orthorhombic ordered Ga₀.₅Al₀.₅Bi (space group Fdd2) / HLE16 / spectral reflectance at 589 nm 42.74 % / index of refraction at 589 nm 3.151 / extinction coefficient at 589 nm 2.187 / index of refraction at 193 nm 0.817 / extinction coefficient at 193 nm 1.895